Calculated properties

Q: What does DFT-r2SCAN give for BaCu4Se3 in #63 ((100) biaxial strain, ε = +3%)?
A: The density of states within about 0.4 eV of the Fermi energy is 0.069 states/eV per atom, the ΔE vs. the undeformed cell is 10.05 meV atom⁻¹ and the average of the two in-plane principal stresses (tension taken as positive) is 2.718 GPa.

Q: What does DFT-HSE06 give for LuAgCuAl in #216?
A: The ΔEf is -0.33 eV/atom.